crystal & system & method & remark & piezoelectric charge coefficient (d33) [pm/V] & piezoelectric charge coefficient (d31) [pm/V] & piezoelectric charge coefficient (d32) [pm/V] & piezoelectric charge coefficient (d15) [pm/V] & piezoelectric charge coefficient (d24) [pm/V] & film piezoelectric modulus d33,f under substrate clamping, along c [pm/V] \\
\hline
polar orthorhombic (Pca21) HfO2 with Sn on 25% of the cation sites & stress-free, one quasi-random Hf24Sn8O64 cell, single domain, axis 1 the long one and 3 along the polarization as counted from fluorite & r2SCAN+rVV10 & not checked against measurements & -8.2 & -27.8 & 0.8 & -12.7 & 1.6 & -8.18 \\